According to r2SCAN+rVV10, 1,2-ethanedithiol adsorbed on amorphous SiO2 with 4.1 OH/nm² (1.45 nm² surface unit cell) (remark: not checked against measurements; one patch of a glass that a learned potential made; the slab has a lower form) has a ΔE_ads for the molecularly adsorbed state (negative = stable) of -0.89 eV.

At the ωB97M-V/C-PCM//B3LYP-D4 level, the aqueous cleavage of the Ta-O bond of TaO(OH)2-OTaO(OH)2 (a cluster model of Ta2O5) by water (3 further explicit waters, in pure water, hydrolysis) (remark: this method missed its lab check; includes the metal's uptake of water; the metal may hold too few waters; forms with a further bridge, which can be much lower, were left out) shows a ΔG(separated reactants → reactant complex) at 25 °C of -102.0 kJ/mol, a ΔG_TS relative to the free reactants for Ta–O bond scission at 25 °C of -11.8 kJ/mol and a ΔG of the product complex vs. separated reactants (25 °C) of -86.3 kJ/mol.